Calculated properties

According to HSE06-D3(BJ)//r2SCAN+rVV10, the reaction Si2H6(g) + H* → SiH3* + SiH4(g) (exchange with a surface group; the molecule's Si atom gives one of its own H atoms to the leaving group, and takes the surface's) at a surface Si atom on H-covered Si(001)-2×1, strained by −1.5% in its plane (2.29 nm² cell) (remark: not checked against measurements) has an activation barrier relative to the adsorbed state of 1.86 eV, a transition state energy with respect to the isolated reactants of 1.35 eV, a reverse activation energy from the adsorbed products of 1.95 eV and an overall energy barrier including desorption (largest rise from any state to a later one) of 1.86 eV.
At the RPBE//r2SCAN+rVV10 level, the etch step (*O)Si(OH)3 + H2O(g) → *OH + Si(OH)4(g) (H2O breaking the last Si-O back bond, with a neighbouring group of the surface as the proton's relay; once the site has reacted with 1 H2O) on amorphous SiO2 slab with an areal density of 4.1 OH per nm² (at one SiO₄ unit with initial-state Si–O distances of 1.61, 1.62, 1.63 and 1.64 Å, lateral cell area 1.45 nm²) (remark: r2SCAN+rVV10 missed its lab check on barriers; one patch of a glass that a learned potential made; one site of one small amorphous model; the surface is metastable, as it has a lower form) shows an activation barrier relative to the adsorbed state of 1.27 eV, a TS energy relative to separated reactants of 1.06 eV, a reverse activation energy from the adsorbed products of 1.62 eV and an overall barrier including desorption (largest rise from any state to a later one) of 1.27 eV.
According to rev-vdW-DF2//r2SCAN+rVV10, the reaction SiHCl3(g) → SiHCl2* + Cl* (dissociative adsorption; the two halves go to the two atoms of one dimer) at whichever two nearby dimer atoms give the lowest path (bare Ge and bare Ge) on clean Si(001)-2×1, with its top layer of Ge (2.36 nm² cell) (remark: r2SCAN+rVV10 missed its lab check on barriers) has an activation barrier relative to the adsorbed state of 0.39 eV, a transition state energy with respect to the isolated reactants of 0.00 eV, a reverse activation barrier Ea(rev) of 1.47 eV and a max(Ej − Ei) over all states i and later states j of the reaction path of 0.39 eV.
According to HSE06-D3(BJ)//r2SCAN+rVV10 with a ωB97M-V cluster correction, the etch step (*N)3Si(NH2) + HF(g) + H2O(g) → (*N)2SiF(NH2) + *NH + H2O(g) (HF breaking the Si-N back bond, with H2O as the proton's relay) on amorphous Si3N4 slab bearing 4.3 NH2 and 4.3 NH per square nanometer of surface (initial coordination shell of the reacting Si: 4 N at 1.72, 1.75, 1.77 and 1.77 Å, scissile bond 1.77 Å, supercell area 1.16 nm²) (remark: r2SCAN+rVV10 missed its lab check on barriers; a lower path may exist; its edge-sharing tetrahedra may be unusually reactive; one patch of a glass that a learned potential made; one site of one small amorphous model; the surface is metastable, as it has a lower form) has an activation barrier relative to the adsorbed reactants of 1.64 eV, a barrier height relative to the separated reactants of 0.43 eV and a reverse activation energy relative to the adsorbed products of 2.00 eV.